DFT results

Compound; Space group; Case; Theory; Workfunction [eV]; lab value
Au (001); I4/mmm; 5.7 Å slab; DFT (PBE); 4.8; Au (fcc, Fm-3m): work function 5.47 eV (single crystal, (001) face)